Calculated properties

HISS gives a gold-on-zirconium substitution in baddeleyite (O$_2$Zr) (net spin 0 μB at charge +1 and 1 μB at charge 0) (remark: one charge is never the lowest (negative U); the carrier changes its orbital on the way; one vibration describes it poorly; the host also self-traps holes; such barriers missed their lab check, and real ones can be far lower) a classical capture barrier from the configuration-coordinate curves (hole capture at charge 0) of 0.35 eV.

HISS gives an oxygen–hafnium divacancy in monoclinic HfO$_2$ (P2$_1$/c) (on the O site with 3 Hf neighbours at a mean 2.08 Å, net spin 0 μB at charge -2 and 1 μB at charge -3, in a metastable form at charge -2) (remark: such barriers missed their lab check, and real ones can be far lower) a classical capture barrier from the configuration-coordinate curves (electron capture at charge -2) of 0.01 eV and a Marcus capture barrier (electron capture at charge -2) of 0.02 eV.

DD-r²SCAN predicts that an iron-on-silicon substitution in beta-CSi (net spin 4 μB at charge 0 and 5 μB at charge -1) (remark: from an extrapolated curve; such barriers missed their lab check, and real ones can be far lower) has a classical capture barrier from the configuration-coordinate curves (hole capture at charge -1) of 0.70 eV.

r²SCAN gives a titanium vacancy in anatase O$_2$Ti (net spin 2 μB at charge 0 and 1 μB at charge -1, in a metastable form at charge 0) (remark: one charge is never the lowest (negative U); one vibration describes it poorly; from an extrapolated curve; such barriers missed their lab check, and real ones can be far lower) a classical capture barrier from the configuration-coordinate curves (electron capture at charge 0) of 0.04 eV and a Marcus capture barrier (electron capture at charge 0) of 0.09 eV.